At the r2SCAN+rVV10 with HSE06 band edges level, Hᵢ in monoclinic rubidium yttrium scandium telluride (Rb₂YScTe₄) (space group P2/m, No. 10) (remark: further charges may be stable) shows a transition level above valence band (+1/-1) of 0.81 eV and a transition level below conduction band (+1/-1) of 0.95 eV.